First-principles data

An ordered alloy with B on 1 of 2 Al sites in aluminium nitride [P6_3mc] (wurtzite structure, neutral AlBN2 cell of symmetry P3m1, B fills whole (0001) planes, in tension along [0001], other stresses relaxed) was studied in r2SCAN meta-GGA, where its transverse strain ε_[2-1-10] under an applied tensile strain of 15% equals -1.4 %, its transverse strain ε_[2-1-10] under an applied tensile strain of 16.2% equals -1.5 % and its transverse strain ε_[2-1-10] under an applied tensile strain of 17.5% equals -1.5 %.

gaseous BiOCl (name: chlorooxobismuth) was studied in ωB97M-V without VV10//ωB97X-D3(BJ), where its net dipole moment equals 4.85 D.

an As DB with three Ga back bonds near the HfO2/(110) GaAs interface (1.2 Å into the GaAs from interface 2, the lower (110) face of GaAs against HfO2, total charge 0, reaction: As• + H2 → As-H + H) was studied in r2SCAN + harmonic transition-state theory (remark: one path at one site in one model; the released atom ends up bonded, not free; only H's modes are counted; no tunnelling; not checked against measurements), where its ratio of forward rate constants for H and D, kf(H)/kf(D), at 125 °C equals 4.0, its ratio of forward rate constants for H and D, kf(H)/kf(D), at 400 °C equals 2.7, its kr,H/kr,D at 125 °C equals 3.3 and its kr,H/kr,D at 400 °C equals 2.2.

solid Al(C8H13O3)3 (C8H13O3 has SMILES CC([O-])=CC(=O)OC(C)(C)C) (molecular crystal, space group P21/c, 4 formula units per primitive cell) was studied in rev-vdW-DF2 (remark: the volume may be wrong, to judge by measurements), where its average Al–O bond length equals 1.898 angstrom, its shortest intermolecular hydrogen–hydrogen contact distance equals 2.01 angstrom, its smallest intermolecular C–H separation equals 2.80 angstrom and its smallest intermolecular O–H separation equals 2.55 angstrom.

The Pd_Si defect in quartz (silicon dioxide) [P3_221] (in its lowest form at each charge) was studied in HSEsol (remark: not checked against measurements), where its relaxation volume in charge state -1 with the Fermi level at the valence band maximum equals 22.5 Å^3 and its relaxation volume in charge state -1 with the Fermi level at the conduction band minimum equals 5.9 Å^3.

Within HSE06 band edges on the r2SCAN+rVV10 line-up, a metal–ferroelectric–metal stack (P4mm PbTiO3 (001) film, RhAl (001) electrodes with Rh termination, short-circuited) (17 cation planes thick, ending in PbO, CsCl-type RhAl strained to fit the film, abrupt single-domain model) (remark: this method missed its lab check; the electrode is strained by up to 7.8%) is found to have a Φn (P pointing away from the interface) of 1.35 eV, a φBn at the interface where P points from the film into the electrode of 1.10 eV, a p-type SBH (polarization away from the interface) of 1.58 eV and a p-type SBH (polarization into the interface) of 1.84 eV.

Within RPBE ΔSCF on r2SCAN+rVV10 geometries, an O atom (bonded to O, and to 2 Ir of the surface) of intact adsorbed O3 on Ir(111) with one fcc-bound O atom per four top-layer Ir atoms (2×2 periodicity) (coverage 0.98 per nm²) (remark: not checked against measurements; at best metastable, as a reacted form is lower) is found to have an O 1s XPS BE shift (ref. O bonded to O in O3 gas, adsorbate-free surface WF added) of -4.38 eV.

The reaction HfCp(NMe2)3 → C11H22HfN3* + H* (by C-H scission; HfCp(NMe2)3 = (cyclopentadienyl)tris(dimethylamido)hafnium) at a full inhibitor layer of benzenethiol (bound by PhSH → C6H5* + S* + ½ H2; 1.9 per nm²) on bare Ru(0001) surface (1.57 nm² cell) was studied in optB88-vdW//r2SCAN+rVV10 (remark: not checked against measurements; a product has no bond to the surface, and might desorb; the inhibitors move aside, over an unknown barrier), where its reaction energy to the adsorbed products, relative to the separated reactants equals -0.14 eV.